r2SCAN meta-GGA run on Pt7ThO16 (P-1) finished: E_f = -0.97 eV atom⁻¹
r2SCAN meta-GGA run on TiN: the TiN(001) surface with 1 Cl, 1 O and 1 Ti added, structure e02017 finished: total energy change from the initial state = -1.43 eV
r2SCAN+rVV10 run on GeIrS (001) (Pca21) finished: surface energy γ = 0.98 J/m^2
VASP (PBEsol with hybrid band edges) run on niobium-doped MoS2 with a dopant concentration of 10^15.3 cm⁻³, annealed at 650 °C after growth at 675 °C, an anion share of 0.6 and a hydrogen partial pressure of 10^−0.5 bar (remark: hydrogen from H2 or its compound with the anion, whichever gives it the lower chemical potential; in holes, at the solubility limit) finished: log₁₀ of the upper limit on doping in cm⁻³ = 19.23
HSE (33% exact exchange) with charged-cell correction run on crystal of ZnO grown at anion share 1 and a temperature of 1050 °C, with lithium doping of 10^15.5 per cm³ finished: acceptor level E_A = 0.499 eV
Our DFT code (LDA) run on F adsorbed on the Si-terminated 3C-SiC(111) surface strained by +2.5% finished: E_graft = -1.18 eV per site, electron affinity (EA) = 7.03 eV
embedded-cluster CASCI(3,5) on r2SCAN orbitals run on Mn⁴⁺ in Rb2GeF6 compressed to 7 GPa finished: position of the ²E level = 1.821 eV, Stokes shift of the quartet T_2 excited state = 0.384 eV, hν_em = 1.821 eV
r2SCAN meta-GGA run on Zr8Ir8Ge8O (Cm), no spin finished: E_f = -1.00 eV atom⁻¹
r2SCAN meta-GGA run on BaTa2O3(AsO4)2 (R-3m) finished: total magnetic moment per atom = 0.00 μ_B/atom
VASP (HSE06, coarse mesh) run on GaSb deformed to +1.45% strain finished: bimolecular radiative recombination coefficient B = 2.00 10⁻¹⁰ cm³/s, base-10 logarithm of the direct electron Auger coefficient = -28.48 cm⁶/s, energy of the lowest X or L valley above the Γ valley = 0.266 eV
r2SCAN meta-GGA run on Rh2BeSi (P4/mmm) finished: volume per atom = 11.6 Å³/atom
Our DFT code (r2SCAN) run on zinc-doped GaAs with a dopant concentration of 10^19.6 cm⁻³, annealed at 475 °C after growth at 475 °C, an anion share of 0.5 and a hydrogen partial pressure of 10^−1 bar (remark: an upper limit) finished: log10 of the compensating charge density in cm⁻³ = 12
r2SCAN+rVV10 run on CeSbH (10-10) (P63/mmc) finished: surface energy γ = 0.92 J/m^2
PET-MAD, on a structure that it relaxed and DFT didn't run on Y2Ir3Si (10-12) (P63/mmc) finished: E_ads(C) (MLIP relaxation and energy) = 1.46 eV
r2SCAN+rVV10 run on GdBrCl2 (Cmcm) (remark: the magnetic order is undecided) finished: maximum on-site magnetic moment = 6.98 μ_B, saturation magnetization = 0.80 T, ferromagnetic stabilization energy relative to the lowest competing magnetic order = 0.0 meV per magnetic atom
r2SCAN+rVV10 run on Hg2GeO4 (I41/a) finished: density = 8.78 g/cm3, cohesion energy = 3.43 eV atom⁻¹